Computed values

crystal & space group & system & method & remark & result \\
\hline
beta-Si3N4 & P63/m & P on N's site, on the N site with 3 Si neighbours at a mean 1.74 Å, net spin 1 μB at charge +1 and 0 μB at charge 0, in a metastable form at charge +1 & hybrid DFT (HSE06) & one charge is never the lowest (negative U); such values missed their lab check & relaxation energy (charge 0, from the geometry of charge +1) 1.10 eV \\
monoclinic HfO2 & P21/c & vacancy of Hf, net spin 0 μB at charge -2 and 1 μB at charge -3, in a metastable form at charge -2 & DFT (r2SCAN) & one charge is never the lowest (negative U); from an extrapolated curve; such values missed their lab check & relaxation energy (charge -2, from the geometry of charge -3) 2.37 eV \\
alpha-quartz SiO$_2$ & - & substitutional Pt impurity at the Si site, total spin moment of 1 μB in the -3 charge state and 0 μB in the -4 charge state & DD-r2SCAN & one charge is never the lowest (negative U); an unsure charge correction; such values missed their lab check & relaxation energy (charge -3, from the geometry of charge -4) 1.54 eV; relaxation energy (charge -4, from the geometry of charge -3) 1.44 eV \\
Si & - & pair made of Pt on a lattice site and Zn on a lattice site, total spin moment of 0 μB in the 0 charge state and 1 μB in the -1 charge state & DFT (r2SCAN) & such values missed their lab check & relaxation energy (charge 0, from the geometry of charge -1) 0.11 eV; Huang Rhys factor (charge 0, from the geometry of charge -1) 9.6; effective phonon energy (charge 0, along the 0/-1 configuration coordinate) 12 meV; relaxation energy (charge -1, from the geometry of charge 0) 0.07 eV; Huang Rhys factor (charge -1, from the geometry of charge 0) 7.1; effective phonon energy (charge -1, along the 0/-1 configuration coordinate) 11 meV \\
4H-SiC & P6$_3$mc, #186 & pair made of a substitutional B impurity at the Si site and a missing Si atom, hh configuration (hexagonal Si site + hexagonal Si site), total magnetic moment 2 μB for q = -1 and 3 μB for q = -2, metastable configuration for q = -1 & DD-r2SCAN & may be a broken-symmetry spin state; the spin is unsure; the pair isn't bound at some charges; such values missed their lab check & relaxation energy (charge -1, from the geometry of charge -2) 0.24 eV; Huang Rhys factor (charge -1, from the geometry of charge -2) 3.7; effective phonon energy (charge -1, along the -1/-2 configuration coordinate) 52 meV; relaxation energy (charge -2, from the geometry of charge -1) 0.24 eV; Huang Rhys factor (charge -2, from the geometry of charge -1) 3.7; effective phonon energy (charge -2, along the -1/-2 configuration coordinate) 52 meV \\